{"formula": "monoclinic HfO2", "sg": "P21/c", "case": "Sc on Hf's site next to Ta on Hf's site, charge -1, spin 1/2, about C1 symmetry, nucleus: Hf with 7 O at 2.04 to 2.24 Å, 3.42 Å from the atom with the most spin", "xc": "PBEsol on HSE06 geometries", "integrated spin magnetization in the atom's Voronoi volume [electrons]": 0.013}